Computed values

r²SCAN+rVV10//rev-vdW-DF2 gives adsorbed NiCl2 reacting with adsorbed H to give adsorbed NiCl plus adsorbed HCl on the Si-terminated (111) surface of NiSi2 precovered with 7.8 H per nm² (slab cell with a surface area of 1.15 nm²) (remark: the same calculation in rev-vdW-DF2 missed its lab check on clean surfaces' barriers; the layer rearranges into a higher form than its reference, and a lower one may exist; it may split as it lands) an activation barrier from the separately adsorbed reactants of 1.02 eV.
DD-PBE0 on HSE06 geometries gives the H(i)–Ta(Zr) center in baddeleyite (ZrO2) (charge -1, spin 1/2, about C1 symmetry, nucleus: O with 3 Zr at 2.09 to 2.25 Å, 1 H at 2.17 Å and 1 Ta at 2.17 Å, 2.17 Å from the atom with the most spin) an isotropic ¹⁷O hyperfine coupling a of 2.94 MHz, an axial ¹⁷O hyperfine coupling b (A∥ = a + 2b) of -3.05 MHz, a quadrupole coupling eQVzz/h of ¹⁷O of -1.49 MHz and a net spin on the atom (in its Voronoi cell) of 0.031 electrons.
r²SCAN with a full core hole gives an O atom (neighbours Ga at 1.87 Å (which has 4 O), Zn at 1.90 Å (4 O), Zn at 2.03 Å (4 O); 3.64 Å from the defect) at an O vacancy (charge 0; the missing O was bonded to 1 Ga and 2 Zn; nearest metals Zn at 1.3 Å, Ga at 1.6 Å, Zn at 2.2 Å, Zn at 3.4 Å and Ga at 3.4 Å) in a-GaZnO (Ga:Zn = 1:2) (broadened by 1 eV, energy scale aligned to the experimental peak of ZnO) (remark: such values missed their lab check; a learned potential made the glass) an onset of the O K-edge absorption (where the cross-section reaches 0.25 Mb) of 531.97 eV, a centroid of the O K-edge absorption (over 528 to 548 eV) of 538.47 eV, a peak energy of the O K-edge absorption (1st of 3 peaks) of 534.3 eV, a peak energy of the O K-edge absorption (2nd of 3 peaks) of 536.9 eV and a peak energy of the O K-edge absorption (3rd of 3 peaks) of 541.2 eV.
DD-PBE0 on HSE06 geometries predicts that Os on Hf's site in monoclinic HfO2 in P21/c (charge +1, spin 3/2, about C1 symmetry, nucleus: O with 1 Os at 1.95 Å and 2 Hf at 2.19 to 2.22 Å, 1.95 Å from the atom with the most spin) has an isotropic ¹⁷O hyperfine coupling a of -3.30 MHz, an axial ¹⁷O hyperfine coupling b (A∥ = a + 2b) of -5.07 MHz, a quadrupole coupling eQVzz/h of ¹⁷O of -4.96 MHz and a net spin on the atom (in its Voronoi cell) of 0.175 electrons.